formula, space group, system, functional, remark, result
amorphous In-Ga-Zn oxide (In:Ga:Zn = 1:3:2), -, "Zn atom (neighbours O at 1.89, 1.94 and 1.99 Å; H at 1.68 Å; nearest metal Ga at 3.16 Å; 1.68 Å from the defect) at an O vacancy holding one H (charge 0; as H on metal; the missing O was bonded to 2 Ga and 1 Zn; nearest metals Ga at 1.6 Å, Ga at 1.9 Å, Zn at 2.2 Å, Ga at 3.2 Å and Ga at 3.3 Å)", LAK on r2SCAN geometries, a learned potential made the glass; this form is never the stable one in HSE06, s-channel spin population in the atom's projector augmented-wave sphere 0.017 electrons; spin-up minus spin-down p occupancy of the atom's PAW sphere 0.027 electrons; d-orbital spin population in the atom's PAW sphere 0.013 electrons
"MgO(111) after surface hydroxylation, with 13.1 OH/nm² in bridging positions", -, "surface O atom (bonded to 2 H; accepting 2 H bonds from O, donating an H bond to F; 2.3 Å above the adsorbate-free surface's top heavy atom) beside reacted HF (split into F (on Mg) and H2O (with OH from the slab, with no bond to the surface)), coverage 1.09 per nm²", PBEsol ΔSCF on r2SCAN+rVV10 geometries, "its lab check passed, but had no case like this; other products may be lower", O 1s XPS peak position on a binding-energy scale zeroed at the adsorbate-free surface's vacuum level and calibrated with one measured line 536.86 eV; O 1s chemical shift referenced to the substrate's own O 1s line 4.50 eV
gas-phase dissociative ionization e⁻ + Hf(NMe2)(OH)3 → Hf(OH)3 + NMe2⁺ + 2 e⁻, -, -, B2GP-PLYP-D3(BJ)//ωB97X-D3(BJ), "not checked against measurements; a ground state's spin is unsure; the ion is taken intact, though it has a lower isomer", thermodynamic threshold energy at 0 K 12.84 eV
Mo at the coincidence interface of Ru(0001) with Ti(0001), -, "one solute atom per 1.01 nm², matched at 16:13 surface cells, rotated by 13.9°, Ti strained by 2.2% and 2.2%", RPBE, "not checked against measurements; an idealized interface, with no sites tried inside the Ti", "segregation energy at the most stable site, relative to a substitutional site in bulk Ru (negative = favorable segregation) -0.10 eV"
cleavage of the Ge–O bond by HCl in water for the Ge(OH)3-OSiH3 cluster model of oxidized SiGe, -, "3 further explicit waters, etchant at 1 mol/L, its parts already together, associative path", ωB97M-V/SMD//B3LYP-D4, this method missed its lab check, electronic part (gas phase) of the Gibbs activation barrier at 25 °C -121.4 kJ mol⁻¹; continuum solvation correction ΔΔG_solv to the free-energy barrier at 25 °C 88.9 kJ mol⁻¹; zero-point energy contribution to the Gibbs free energy of activation at 25 °C 8.2 kJ mol⁻¹; thermal enthalpy term in the activation free energy at 25 °C 1.4 kJ mol⁻¹; activation entropy term −TΔS‡ at 25 °C 53.0 kJ mol⁻¹
amorphous InGaZnO_x (In/Ga/Zn molar ratio 4/2/3), -, "O atom (bonded to 2 In and 2 Ga; 3.41 Å from the defect) at an O vacancy holding two H (charge 0; as two H on metals; the missing O was bonded to 4 In; nearest metals In at 2.1 Å, In at 2.2 Å, In at 2.6 Å, In at 2.6 Å and In at 3.3 Å)", LAK on r2SCAN geometries, such values missed their lab check; a learned potential made the glass, ¹⁷O quadrupolar coupling constant C_Q -1.69 MHz
amorphous MoO3 with 4.1 OH/nm² (model of the native oxide on Mo), -, "Mo(CO)6 adsorbed, 1.46 nm² cell", r2SCAN+rVV10, one patch of a glass that a learned potential made, "shortest adsorbate–surface O–H distance (O of the adsorbate, H of the surface) 2.12 Å; net Bader charge of the adsorbed molecule 0.02 e"
cubic indium phosphide, F-43m, "Al hopping between interstitial positions, path: the lowest for long-range travel, charge +3", HSE06, the same calculation in r2SCAN missed its lab check, "migration volume (positive if pressure raises the barrier) -7.0 Å3; dE_m/dε for in-plane biaxial strain, (001) plane (ε > 0 in tension, min. over orientations) -8 meV/%; strain derivative of the migration barrier for biaxial strain in the (001) plane (tensile positive), maximum over orientations 46 meV/%; smallest signed change in migration barrier per unit tensile strain over all orientations, uniaxial stress along [110] -19 meV/%; (∂Em/∂ε)_max over orientations, uniaxial stress along [110], tension positive 40 meV/%"